Compound	Symmetry	System	Functional	Result
monoclinic Na5Hf2F13	C2/m	(20-1) surface	r2SCAN meta-GGA	CO adsorption energy E_ads from the exchange-correlation functional used in this trial -0.207 eV; internal bond length r of CO(ads) 1.123 Å
rhombohedral MgHfBr6	R-3	(01-12) surface	r2SCAN+rVV10	CO adsorption energy E_ads from the exchange-correlation functional used in this trial -0.61 eV
rhombohedral Cs4InI5	R-3m	(11-20) surface	r2SCAN+rVV10	CO adsorption energy E_ads from the exchange-correlation functional used in this trial -0.195 eV
MgV2O5	Cmcm	(023) surface	r2SCAN meta-GGA	CO adsorption energy E_ads from the exchange-correlation functional used in this trial -0.88 eV
K2PdBr4	P4/mmm	(111) surface	r2SCAN+rVV10	CO adsorption energy E_ads from the exchange-correlation functional used in this trial -0.232 eV; internal bond length r of CO(ads) 1.125 Å
monoclinic GdInBr6	C2	(001) surface	r2SCAN+rVV10	CO adsorption energy E_ads from the exchange-correlation functional used in this trial -0.088 eV; internal bond length r of CO(ads) 1.127 Å
monoclinic CaLuF5	C2/c	(11-2) surface	r2SCAN meta-GGA	CO adsorption energy E_ads from the exchange-correlation functional used in this trial -0.445 eV; internal bond length r of CO(ads) 1.120 Å
cubic CsSnBr3	Pm-3m	(110) surface	r2SCAN+rVV10	CO adsorption energy E_ads from the exchange-correlation functional used in this trial -0.172 eV; internal bond length r of CO(ads) 1.125 Å